DFT results

compound, space group, system, functional, remark, result
InGeP, P3m1, -, DFT (LDA), -, average DOS within approximately ±0.2 eV of the Fermi level 0.314 states/eV per atom; average Fermi velocity 9.600 10⁵ m/s
AuCd2InSe4, I-42m, -, HSE12s, -, calculated minimum direct energy gap 0.710 eV
KBaAs, F4̄3m, -, DFT-PBEsol, doubtful, reciprocal of the direction-averaged inverse hole effective mass 1.142 m0
Mg3TeSe2, Immm, +2% biaxial strain in the (010) plane, GLLB-SC, -, reciprocal of the direction-averaged inverse hole effective mass 0.579 m0